r2SCAN with semicore states run on amorphous In-Ga-Zn-O (In:Ga:Zn = 2:1:2), O atom (bonded to 2 In, 1 Ga and 1 Zn at 1.95 to 2.14 Å), sample 4, generated by quenching, no defect introduced (remark: such values missed their lab check; a learned potential made the glass; the sign means little, as η is near 1) finished: quadrupole coupling C_Q of ¹⁷O = 1.30 MHz
RPBE//r2SCAN+rVV10 run on clean Ge(001)-2×1, reaction Ge2H6(g) → Ge2H5* + H* (dissociative adsorption) at neighbouring atoms of two dimers in one row (bare Ge and bare Ge), 2.56 nm² cell (remark: not checked against measurements) finished: adsorption energy before reaction (negative if bound) = 0.20 eV, reaction energy (from the separated reactants to the product) = -0.71 eV
transition-state theory on optB88-vdW//r2SCAN+rVV10 (no better than guessing on published processes) run on clean Ru(0001) surface versus an a-HfO2 surface with 6.7 OH groups per nm², initial uptake of HfI4 after the inhibitor butanal (100 Pa; a layer with a one-molecule gap in each cell wherever it stays), precursor supplied at 10 Pa (remark: r2SCAN+rVV10 missed its lab check on sticking probabilities; first steps on ideal surfaces, not a film's selectivity; one patch of a glass that a learned potential made; this approach missed its lab check on selectivity; uptake on HfO2 is rough; uptake on Ru(0001) may be too high) finished: log10 of the uptake rate on Ru(0001) over that on HfO2 (150 °C) = 0.0, log10 of the uptake rate on Ru(0001) over that on HfO2 (250 °C) = 0.0, log10 of the uptake rate on Ru(0001) over that on HfO2 (350 °C) = 0.0
DFT (r2SCAN) run on Σ5 [001] (110)/(7-10) asymmetrical tilt grain boundary in face-centered cubic aluminum finished: radius of the largest interstitial hole, to the nearest nucleus = 2.32 Å
r2SCAN+rVV10 run on (0001)-oriented α-Al2O3 with a hydroxylated surface, 15.3 bridge-bonded OH per nm², reaction O-H* + SiCl4 → O-SiCl3* + HCl (first ligand exchange), surface cell area 1.37 nm² finished: zero-point correction to the activation barrier (from the adsorbed state) = -0.02 eV, zero-point correction to the transition-state energy (relative to the separated reactants) = -0.01 eV, zero-point correction to the adsorption energy before reaction = 0.01 eV, zero-point correction to the reaction energy (from the separated reactants to the separated products) = -0.13 eV
DFT (r2SCAN) run on m-HfO2, N_O defect, 3-fold Hf-coordinated O site, mean distance 2.08 Å, total magnetic moment 0 μB for q = +5 and 1 μB for q = +4 (remark: it has rearranged away from the named sites; a lower electronic state was found; an unsure charge correction; one charge would lose its carrier to a band; the host also self-traps holes; such energies were too low in their lab check) finished: vertical photoionization energy (hole release from charge +5) = 1.12 eV
DFT (r2SCAN) run on amorphous In-Ga-Zn oxide (In:Ga:Zn = 1:2:1), In atom (bonded to 6 O; 3.63 Å from the defect) at an O vacancy holding one H (charge -1; as H on metal; the missing O was bonded to 3 Ga; nearest metals Ga at 1.4 Å, Zn at 2.0 Å, Ga at 2.3 Å, Zn at 3.0 Å and Ga at 3.2 Å) (remark: not checked against measurements; a learned potential made the glass; metals trap two of the electrons, and in HSE06 such forms are almost never as stable as charge +1; without the cell's charged background, about 0.2 eV higher per unit of positive charge; with the core hole its sign may differ) finished: initial-state In 1s binding-energy shift (relative to its element's mean in the defect-free film) = 0.19 eV, initial-state In 1s binding-energy shift (relative to the same atom without the defect) = 0.07 eV
rev-vdW-DF2 run on CCHCHCHC adsorbed on Si-terminated ZrSi2(021) (axes c < a < b) finished: net Bader charge on the adsorbate = -2.77 e, work function change on adsorption (one adsorbate per 0.92 nm²) = -0.45 eV, highest harmonic wavenumber of the adsorbate = 3070 cm-1
HISS run on GaN, N_i defect, net spin moment: 2 μB for charge +1, 1 μB for charge 0 (remark: such values missed their lab check) finished: relaxation energy (charge +1, from the geometry of charge 0) = 1.06 eV, Huang Rhys factor (charge +1, from the geometry of charge 0) = 26, effective phonon energy (charge +1, along the +1/0 configuration coordinate) = 37 meV, relaxation energy (charge 0, from the geometry of charge +1) = 0.93 eV, Huang Rhys factor (charge 0, from the geometry of charge +1) = 22, effective phonon energy (charge 0, along the +1/0 configuration coordinate) = 38 meV
r2SCAN+rVV10 run on one Au atom on free-standing graphene with a single C vacancy under 6% biaxial tensile strain, in its adsorbed configuration finished: Bader charge of Au = 0.36 e, Hirshfeld moment of Au = 0.34 μB, net spin moment = 1 μB, shortest Au-C distance = 1.99 Å
transition-state theory on r2SCAN+rVV10 run on isolated Cu adatom on Cu(100) with 0.25 ML of Pd substituted into the surface layer (remark: not checked against measurements; the added element's arrangement is assumed) finished: rate per path of hopping in the easiest direction (25 °C) = 85 s⁻¹, rate per path of hopping in the easiest direction (100 °C) = 12000 s⁻¹, rate per path of hopping in the easiest direction (250 °C) = 3.2e+06 s⁻¹, rate per path of hopping in the easiest direction (400 °C) = 7.2e+07 s⁻¹
HSE06 on r2SCAN geometries run on amorphous In-Ga-Zn-O (In:Ga:Zn = 1:3:2), O atom (bonded to 1 In, 2 Ga and 1 Zn at 1.88 to 2.37 Å), sample 5, generated by quenching, no defect introduced (remark: such values missed their lab check; a learned potential made the glass) finished: quadrupole coupling C_Q of ¹⁷O = 3.98 MHz
r2SCAN-D4//ωB97X-D3(BJ) run on reactant complex of the gas-phase abstraction Pt(CH3)2(cod) + H → Pt(cyclo[CH2CH2CHCHCH2CHCHCH])(CH3)2 + H2, doublet; cod: 1,5-cyclooctadiene (remark: not checked against measurements) finished: enthalpy at 298 K relative to the separated reactants = -105.0 kJ/mol
rev-vdW-DF2 run on HCHO on Ir(111) with 13.6 preadsorbed F atoms per nm², 1.03 nm² surface supercell finished: net Bader charge on the adsorbate = 0.25 e, work function change on adsorption = -1.05 eV, highest harmonic wavenumber of the adsorbate = 3032 cm-1
rev-vdW-DF2 run on Al–Cl bond cleavage in Al(N(CH3)2)Cl* to give Al(N(CH3)2)* and Cl* on Al-terminated RuAl(100) (remark: this method puts whole depositions too far uphill) finished: reaction energy (each species adsorbed separately) = 0.20 eV
DFT (r2SCAN) run on O at an interstitial site in amorphous Ga-Zn oxide (Ga:Zn = 5:1 at. ratio), charge state -1, O–Ga bond lengths 1.89, 1.90 and 2.16 Å (remark: a learned potential made the glass) finished: Bader charge of that O = -1.24 e
LAK on r2SCAN geometries run on tetragonal SnO2 (P42/mnm) with 6.25% of the Sn atoms replaced by Ge (1.7×10²¹ cm⁻³), periodically repeated neutral dopants, lattice constants fixed at the undoped r2SCAN values, no SOC (remark: not checked against measurements) finished: shift of the valence band edge on doping (aligned at the host's cores) = 0.083 eV, spectral weight kept by the valence band edge = 97 %, share of the valence band edge on Ge = 0.0 %, shift of the conduction band edge on doping (aligned at the host's cores) = -0.130 eV, spectral weight kept by the conduction band edge = 99 %, share of the conduction band edge on Ge = 4.5 %
rev-vdW-DF2//r2SCAN+rVV10 run on β-Si3N4(0001) with 6.0 OH and 6.0 NH per nm², carrying the product of Mo(CO)6 → Mo(CO)5* + CO, reaction Mo(CO)5* + H2 → Mo(CO)4(H2)* + CO, 1.50 nm² surface unit cell (remark: not checked against measurements; the slab has a lower form) finished: reaction energy (from the separated reactants to the adsorbed products) = 0.84 eV, reaction energy (from the separated reactants to the separated products) = 1.02 eV, desorption energy of the gaseous product = 0.19 eV
transition-state theory on rev-vdW-DF2//r2SCAN+rVV10 run on OH-terminated disordered RuO2 layer on Ru(0001) at 3.8 OH/nm², modelling native ruthenium oxide, reaction SiMe2(NMe2)2 → SiC6H18N2(H)* (in which the surface's O-H bond parts, with what it took from the surface in brackets; SiMe2(NMe2)2 = bis(dimethylamino)dimethylsilane), 1.57 nm² surface unit cell, gas-phase pressure of 10 Pa (remark: this method missed its lab check on sticking probabilities; includes a change of the surface's moments; includes a rearrangement of the surface; its electronic state is in doubt; no saddle was found; one patch of a glass that a learned potential made; the product can fall back, so it assumes a further step that takes 1 s) finished: log10 of the net rate per site in s⁻¹, ignoring competing reactions (150 °C) = 0.9, log10 of the net rate per site in s⁻¹, ignoring competing reactions (250 °C) = -2.1, log10 of the net rate per site in s⁻¹, ignoring competing reactions (350 °C) = -4.2, log10 of the net rate per site in s⁻¹, ignoring competing reactions (450 °C) = -5.7
optB88-vdW//rev-vdW-DF2 run on conversion of adsorbed cyclo[CCCHCHCH] into adsorbed CHCHCHCC on the Si-terminated (011) face of PtSi (axis order b < a < c) (remark: not checked against measurements; the surface itself rearranges) finished: reaction energy (each species adsorbed separately) = 0.79 eV
HSE06 + Boltzmann transport with a constant mean free path run on cubic ZrCu2Cd (Fm-3m), r2SCAN-relaxed structure (remark: the same calculation in r2SCAN missed its lab check) finished: ordinary weak-field Hall coefficient at 295 K (negative if electron-like) = 4.15 ×10⁻¹⁰ m³/C
LAK on r2SCAN geometries run on low-density amorphous InGaZnO4 (5.53 g/cm³), O atom (bonded to 2 In and 2 Ga; 2.74 Å from the defect) at an O vacancy holding one H (charge -1; as H on metal; the missing O was bonded to 3 In and 1 Ga; nearest metals Zn at 1.4 Å, In at 1.8 Å, In at 2.3 Å, Ga at 3.0 Å and Ga at 3.5 Å) (remark: such values missed their lab check; a learned potential made the glass; metals trap two of the electrons, and in HSE06 such forms are almost never as stable as charge +1; includes a lasting rearrangement of the glass; the sign means little, as η is near 1) finished: quadrupole coupling C_Q of ¹⁷O = -3.08 MHz
r2SCAN on r2SCAN+rVV10 geometries run on bare Si0.5Ge0.5(100), with buckled dimers (p(2×2)), N atom (in C4H12NSi; bonded to 2 C and Si, and to Si of the surface) of reacted SiMe2(NMe2)2 (split into C4H12NSi (on Ge and Si) and C2H6N (on Si)), coverage 0.82 per nm² (remark: one random arrangement of the alloy; other products may be lower) finished: Bader charge of N (ground state) = -1.57 e, Bader charge of N (with the core hole, counting its charge) = -1.37 e, adsorbate's gain of Bader electrons with the core hole (which overstates the charge transfer) = 0.33
RPBE on rescaled r2SCAN geometries run on TiSi2 (Fddd), free-standing 0.85 nm thick (001) film, with a the shortest axis and c the longest, 4 atomic layers, 300 K, current along [100] (remark: not checked against measurements) finished: ballistic conductance per width = 7.37 G₀/nm, ballistic conductance per cross-sectional area = 0.663 ×10¹⁵ S/m², ratio to the bulk's ballistic conductance per area = 1.00, ratio to the bulk's conductivity (at the same constant relaxation time) = 0.600
TASK on r2SCAN geometries run on F-43m 3C-SiC with B impurities filling 6.25% of the Si sites (N_B = 3.0×10²¹ cm⁻³), periodically repeated neutral dopants, lattice constants fixed at the undoped r2SCAN values, no SOC (remark: the same calculation in HSE06 missed its lab check) finished: calculated change in the band gap (undoped host with as many holes in jellium) = 0.082 eV, optical effective mass (undoped host with as many holes in jellium) = 0.704 m_e, unscreened plasma energy (undoped host with as many holes in jellium) = 2.43 eV
r2SCAN+rVV10//rev-vdW-DF2 run on cubic TiF2 (Fm-3m) (remark: not checked against measurements; open d shells are described poorly without a U) finished: harmonic free energy of formation at 200 °C (from solid Ti and F2 gas at 1 bar) = -2.986 eV/atom, harmonic free energy of formation at 300 °C (from solid Ti and F2 gas at 1 bar) = -2.930 eV/atom, harmonic free energy of formation at 400 °C (from solid Ti and F2 gas at 1 bar) = -2.874 eV/atom
harmonic transition-state theory on optB88-vdW//rev-vdW-DF2 run on HCN(ads) → CN(ads) + H(ads) on TiSi(210) (Si termination, b < c < a setting) (remark: the same calculation in rev-vdW-DF2 missed its lab check on barriers) finished: log10 of the forward rate constant in s⁻¹ (200 °C) = 3.8, log10 of the forward rate constant in s⁻¹ (300 °C) = 5.5, log10 of the forward rate constant in s⁻¹ (400 °C) = 6.7, log10 of the backward rate constant in s⁻¹ (300 °C, per site at unit coverages) = 7.1, log10 of the reaction probability per collision from the gas (300 °C) = 0.0
DFT (LDA) run on wurtzite AlN co-doped with Zn (16.7% of cation sites) and Si (16.7% of cation sites), fully relaxed Al32Zn8Si8N48 supercell, one special quasi-random structure (remark: the same calculation in r2SCAN+rVV10 missed its lab check) finished: optical permittivity perpendicular to c = 4.76, optical permittivity along c = 4.98
ωB97X-D3(BJ) run on gaseous GaCl2(NH3), name: amminedichlorogallium finished: zero-point energy = 1.117 eV, lowest harmonic wavenumber = 22 cm-1, highest harmonic wavenumber = 3624 cm-1
B3LYP-D4/C-PCM run on third transition state in the aqueous cleavage of the Si-Ge bond of Si(OSiH3)2(GeH3)-GeH3 (a cluster model of SiGe under its native oxide) by HF, 3 further explicit waters, etchant at 1 mol/L, associative path; at this point: H transfer finished: Si-Ge distance (bond to the leaving group) = 4.248 Å, magnitude of the imaginary frequency = 478 cm-1
B3LYP-D4/C-PCM with no outer waters run on C3H5NO2S(2−) (solvent: water), singlet; ligand, in any protonation state: L-cysteinate finished: N-H bond length of the most positive H = 1.023 Å, zero-point energy = 223.6 kJ/mol
harmonic transition-state theory on RPBE//rev-vdW-DF2 run on surface reaction CCCC* → 2 C2* over the Si-terminated (112) plane of tetragonal MoSi2 (remark: the saddle has no imaginary mode on a rigid slab; the surface itself rearranges; the barrier may be too low, as DFT didn't follow the whole path) finished: log10 of the forward rate constant in s⁻¹ (200 °C) = -4.8, log10 of the forward rate constant in s⁻¹ (300 °C) = -1.5, log10 of the forward rate constant in s⁻¹ (400 °C) = 0.9, log10 of the backward rate constant in s⁻¹ (300 °C, per site at unit coverages) = 4.6